Calculated properties

When the CoMn3Si (221) surface [P213, no. 198] is calculated with RPBE, the adsorption energy of H by RPBE is -0.65 eV, the adsorption energy of N by RPBE is -1.72 eV and the adsorption energy of H less that of N by RPBE is 1.078 eV.
When Au2Mg5 [Ibam, no. 72] is calculated with RPBE, the adsorption energy of H by RPBE is -0.18 eV.